DFT results

Crystal & Case & Theory & Gauche defect count of the molecular tails [per cell] & Number of adsorbate–surface bonds averaged over the molecules [per molecule] & Average adsorbate–substrate bond length d(Si–O) [Å] \\
\hline
hydroxylated α-Al$_2$O$_3$(0001) (15.3 bridging OH/nm²) & ordered monolayer of the aminosilane C16H34F3NSi (O-H* + R-SiMe2(NMe2) → O-SiMe2R* + HNMe2, R = 12,12,12-trifluorododecyl), molecular coverage 2.04 nm⁻², 2 per periodic cell & rev-vdW-DF2 & 1 & 1 & 1.67 \\